DFT results

MACE-MPA-0 (machine-learned potential) gives RbLi2CuS2 (I4/mmm) a lowest q = 0 optical phonon frequency ν_opt (minus sign if imaginary) of -29.48 cm^-1.